{"formula": "wurtzite-stannite Cu2HgGeS4", "sg": "No. 31", "case": "O interstitial", "xc": "the study of a defect (r2SCAN, against HSE06's band edges)", "defect's formation energy in mid-gap, under the growth that favours it [eV]": 2.37, "interstitial's formation energy in mid-gap, from its element [eV]": -0.24}
{"formula": "Sc2O2(SeO3)", "sg": "P21/c", "case": "(100) surface", "xc": "r2SCAN", "ionization potential [eV]": 6.79}
{"formula": "Rh2AuSn4", "sg": "R-3m", "xc": "r2SCAN", "bulk modulus [GPa]": 113}
{"formula": "As1 Hg1 Rb1", "sg": "No. 194", "xc": "r2SCAN", "net moment [μB per atom]": 0.00}